formula; symmetry; theory; computed offset of the absorption edge above E_g [eV]; birefringence at 589 nm; refractive index at 589 nm
CaAlSiH; P3m1; an independent-particle absorption spectrum (r2SCAN+rVV10, shifted to HSE06's gap); 0.83; 0.484; 4.49